r2SCAN predicts that BaO2 [C2/m, No. 12] has a computed band gap of 2.7 eV.
HSE06 predicts that CaSSeY [R3m, No. 160] (shear strain of +1.2% between the [0001] and [1-100] directions) has a computed band gap of 0.0 eV.
LDA gives AlIn2P2Sb [P-3m1, No. 164] a computed band gap of 0.0 eV.
HISS predicts that ordered In3Se0.5S1.5 [Pm, No. 6] has a computed band gap of 0.0 eV.
r2SCAN predicts that CGeSi4 [Cm, No. 8] has a computed band gap of 0.0 eV.
GW (G₀W₀@HSE06) predicts that Cs2F5OSb [I4mm, No. 107] has a computed band gap of 7.2 eV.
MN12-SX gives MgCd2S2Se [Imm2] a computed band gap of 2.3 eV.
HSE12s predicts that ClLiORb2 [P4/mmm, No. 123] has a computed band gap of 3.5 eV.